Calculated properties

According to r2SCAN+rVV10, HfCoSi in Pnma, orthorhombic has a density of states within about 0.4 eV of the Fermi level of 0.639 states/eV per atom. At the optB88-vdW level, Pd5GaP in P4/mmm, tetragonal shows a density of states within about 0.4 eV of the Fermi level of 0.185 states/eV per atom. At the r2SCAN+D3(BJ)+SOC level, Zn_Ga (site 2 of 5) in InGa5N5As in Cm, monoclinic (1 out of 15) shows a density of states within about 0.4 eV of the Fermi level of 0.028 states/eV per atom. According to hybrid DFT (HSE06), Y substituting for Sc (next to 2 Cu and 10 Ga) in Sc3Cu2Ga9 in C2/m (1 in 6) has a density of states within about 0.4 eV of the Fermi level of 0.284 states/eV per atom. At the rev-vdW-DF2 level, Ba2PtGa in R3m shows a density of states within about 0.4 eV of the Fermi level of 0.869 states/eV per atom. According to BEEF-vdW, neutral Ge_Cu in CaCoCuGe2 in I-4m2, tetragonal (supercell of 25 atoms) has a density of states within about 0.4 eV of the Fermi level of 0.651 states/eV per atom, a spin polarisation near the Fermi level of -15.13 % and a largest spin moment on one atom of 0.557 μB. According to DFT (r2SCAN), Hf2IrSi2 in P4/mbm has a density of states within about 0.4 eV of the Fermi level of 0.325 states/eV per atom. At the BEEF-vdW level, neutral Co_Ni (site 3 of 3) in Fe3Co4Ni5 in P-4m2, tetragonal (supercell of 48 atoms) shows a density of states within about 0.4 eV of the Fermi level of 0.851 states/eV per atom, a spin polarisation near the Fermi level of -52.11 %, a net spin moment of the cell of 70.35 μB and a largest spin moment on one atom of 2.706 μB.